DFT results

r²SCAN predicts that the Σ5 (310)[001] symmetric tilt grain boundary in fluorite CoSi2 (remark: a lower structure may exist) has a d$_{min}$(Co-Co) of 2.49 Å, a shortest cobalt-silicon distance of 2.18 Å and a d$_{min}$(Si-Si) of 2.38 Å.